First-principles data

Calculations on ordered In0.5Al0.5P0.5Sb0.5 (P222_1, No. 17) with HSE06 yield a theoretical minimum direct band gap of 0.947 eV, a hole eff. mass (directional harmonic avg.) of 0.183 mₑ, a polycrystalline shear modulus in the Voigt-Reuss-Hill approximation of 33.43 GPa, a VRH Young's modulus of 85.04 GPa, a Poisson's ratio (Hill) of 0.272 and a HV (empirical estimate) of 5.048 GPa.
Calculations on O2Sn (Pnma, No. 62) with evGW@r2SCAN yield a theoretical minimum direct band gap of 3.480 eV. Experiment gives O2Sn (rutile, P42/mnm) a band gap of 3.5 eV.
With PBEsol, we obtain for ordered CoAlSi0.5Ge0.5 (Imma, No. 74) a density of states within about 0.4 eV of the Fermi energy of 0.474 states/eV per atom, a spin polarization P close to the Fermi level of 9.49 % and a largest single-site spin moment (m_max) of 0.372 μB.
Calculations on AuCu4 (I4/m, No. 87) with EAM (force field) yield a volume of 12.9 A^3/atom.
With PBEsol, we obtain for ordered Mg0.4Cd0.4Zn0.2Se (I-4m2, No. 119) an elastic stiffness constant C13 of 45.57 GPa, an elastic stiffness constant C33 of 65.77 GPa, an elastic stiffness constant C44 of 23.31 GPa, a Poisson's ratio (Hill) of 0.355, a polycrystalline P-wave velocity of 3.998 km/s and a vt (polycrystal) of 1.897 km/s.
Calculations on W4Mo2C3Si3 (P3m1) with r2SCAN+SOC yield a volume of 12.5 A^3/atom.
With GLLB-SC, we obtain for O3W (P4/nmm, No. 129) a theoretical minimum direct band gap of 2.183 eV. When O3W (P21/c) is measured, the smallest direct gap is 3.5 eV (direct optical gap, photoelectrochemical).
Calculations on AlCu3 (I4/mmm, No. 139) with rSCAN yield a theoretical electronic band gap of 0.00 eV.